{"formula": "a-Si₃N₄ with 4.3 NH₂/nm² and 4.3 NH/nm²", "case": "reaction N-H* + Ru(tmm)(CO)3 → N-Ru(CO)3(tmm·H)* (Ru(tmm)(CO)3 = tricarbonyl(trimethylenemethane)ruthenium) at a full inhibitor layer of butylamine (bound by BuNH2 → C4H11N*; 1.7 per nm²), less one molecule per cell,, 1.16 nm² cell", "xc": "r2SCAN+rVV10", "remark": "not checked against measurements; a lower path may exist; from a constrained structure, not a true saddle; its edge-sharing tetrahedra may be unusually reactive; one patch of a glass that a learned potential made; the slab has a lower form; the true top may be higher", "apparent activation energy relative to the separated reactants [eV]": 0.24, "activation barrier relative to the adsorbed state [eV]": 0.98, "shift of the transition-state energy by the inhibitor, inhibited less uninhibited surface, each at its best site [eV]": -0.13}
{"formula": "Ge–Si bond oxidation in Ge(SiH₃)₂F-SiH₃ (SiGe model cluster) by aqueous HO₂⁻", "case": "3 further explicit waters, etchant at 1 mol/L, multistep oxidation", "xc": "LC-ωPBE-D3(BJ)/SMD//B3LYP-D4", "remark": "this method missed its lab check", "relative Gibbs energy of the pre-reactive complex (25 °C, separated reactants as zero) [kJ mol⁻¹]": 9.0, "ΔG(IM1) vs. separated reactants (bond intact, 25 °C) [kJ mol⁻¹]": 6.3, "ΔG‡(TS2) with respect to the separated reactants for Ge–Si bond scission at 25 °C [kJ mol⁻¹]": 31.9, "ΔG of IM2 relative to isolated reactants at 25 °C (bond broken, vacated site empty) [kJ mol⁻¹]": 11.4, "Gibbs energy of the third transition state relative to the separated reactants (Ge-O forms and O-O breaks, 25 °C) [kJ/mol]": 57.4, "product-complex free energy at 25 °C, referenced to the free reactants [kJ mol⁻¹]": -449.8}